First-principles data

Calculations on a parallel bilayer of PtSe2 in AbC CaB stacking (stacking order: bottom → top, anions: uppercase) with rev-vdW-DF2 (remark: not checked against measurements; sensitive to the choice of valence shells) yield a ΔE relative to AbC AbC stacking of 137.96 meV per unit cell and a distance from the top atomic plane of the lower layer to the bottom atomic plane of the upper layer of 3.680 Å.
Calculations on a parallel bilayer of HfS2 in AbC CaB stacking (stacking order: bottom → top, anions: uppercase) with DFT (LDA) (remark: not checked against measurements) yield a ΔE relative to AbC AbC stacking of 69.37 meV per unit cell and a distance from the top atomic plane of the lower layer to the bottom atomic plane of the upper layer of 3.369 Å.